Calculated properties

* GaY2CaO [P4/mmm]: HISS theoretical band gap 0.0 eV
* RuCuCe2Si2 [P-4m2]: MACE-MPA-0 (machine-learned potential) formation energy -0.6 eV/atom
* SnCoNi2 [F-43m]: DFT (PBEsol) volume 12 Å³/atom
* Ga2Rh3Mn [P-3m1], up-up-down-down magnetic structure: r2SCAN meta-GGA magnetic moment 0.0 μB/atom
* C12H14Cl4N4O2Pt [P-1]: MN15 theoretical band gap 4.7 eV
* BiSb3SeTe5, nanosheet, uniaxial strain of +1% in the sheet plane, transverse to the shortest primitive vector: DFT-LDA theoretical band gap 0.6 eV
* C8H6N2O2Te4 [P-1], (010)-plane biaxial strain: +1%: HSE06+D3(BJ) volume 14 Å³/atom
* V3TaTi2C4 [P-3m1], at 12 GPa: AM05 density of states within about 0.2 eV of the Fermi level 0.586 states/eV per atom, spin polarisation near the Fermi level 6.65 %, largest spin moment on one atom 0.515 μB
* FeCaOTe [P21/m], +2% biaxial strain parallel to (001), zero out-of-plane strain: B3PW91 magnetic moment 0.0 μB/atom
* VLiPO5 [C2/m]: HSE03 largest spin moment on one atom 1.021 μB
* BiRuCa2O6 [C2/m]: PBEsol+DMFT largest lasting moment of a d shell in the paramagnet 2.438 μB, largest instantaneous moment of a d shell 2.740 μB
* Ta4SnC2As [P-6m2], +2.4% biaxial strain in the (0001) plane: DFT (PBEsol) density of states within about 0.2 eV of the Fermi level 0.351 states/eV per atom, energy relative to the unstrained cell 11.29 meV/atom, mean in-plane stress, positive in tension 5.437 GPa